Computed values

compound & case & functional & remark & relative change in interlayer spacing from the bulk value for cation layers 1 and 2 (layer 1 at the surface, mean of the two faces) [%] & relative change in interlayer spacing from the bulk value for cation layers 2 and 3 (layer 1 at the surface, mean of the two faces) [%] \\
\hline
slab model of the antipolar orthorhombic Pbca ZrO$_{2}$ (211) surface (free-standing, 5 cation layers) & indexed on a 10.1 × 5.3 × 5.1 Å cell, in-plane lattice relaxed, with areas as cut, bare & r2SCAN+rVV10 & this method missed its lab check & 1.5 & 1.2 \\